When the (210) surface plane of ZrRuB (zirconium ruthenium boride) in Pmma, orthorhombic is calculated with PBEsol, the work function is 3.60 eV.
We ran r2SCAN on the (111) surface plane of Sc6Al2N (scandium aluminum nitride) in Fm-3m, cubic and found that its work function is 3.83 eV.
When the (103) surface of Ba3Zr2O6 in I4/mmm is calculated with r2SCAN, the work function is 2.17 eV.
When the (0001) surface plane of Ba-Sn compound BaSn3 in P63/mmc, hexagonal is calculated with r²SCAN+rVV10, the work function is 3.57 eV.
When the (201) surface of B20 PtAl in P213 is calculated with r2SCAN, the work function is 4.57 eV.
We ran r2SCAN on the (105) surface plane of Sc-Ir-Ga compound Sc4Ir5Ga in P4/mmm, tetragonal and found that its work function is 4.32 eV.
We ran r2SCAN on the (100) surface plane of Zr-Pt-Au compound ZrPtAu2 in Pmmn, orthorhombic and found that its work function is 4.68 eV.
When the (10-12) surface plane of Os3AlSi2 (osmium aluminum silicide) in P-3m1, trigonal is calculated with r2SCAN, the work function is 5.07 eV.
When the (010) surface plane of Zr-Ir-Pd compound ZrIr2Pd2 in Cmmm, orthorhombic is calculated with r2SCAN, the work function is 4.31 eV.
We ran r2SCAN on the (001) surface plane of Al3Ru8Ge4Si3 in P4/nmm, tetragonal and found that its work function is 4.73 eV.
We ran r2SCAN on the (021) surface plane of HoNi2B2 (holmium nickel boride) in C2/c, monoclinic (no spin) and found that its work function is 4.12 eV.
We ran r2SCAN on the (111) surface plane of Hf-Ni compound HfNi in Pmma, orthorhombic (no spin) and found that its work function is 3.92 eV.
When the (001) surface plane of Ba-Sc-Ir-Cu compound Ba2Sc8Ir5Cu3 in I4/mmm, tetragonal is calculated with r2SCAN, the work function is 2.40 eV.
When the (100) surface plane of half-Heusler PtSmSb is calculated with r2SCAN, the work function is 3.71 eV.
We ran r2SCAN on the (110) surface plane of NiCo2W2TaB3 in P21/c, monoclinic (no spin) and found that its work function is 4.55 eV.
When the (001) surface plane of K-Cu-Au compound K3Cu2Au11 in P21/m, monoclinic is calculated with PBEsol, the work function is 1.50 eV.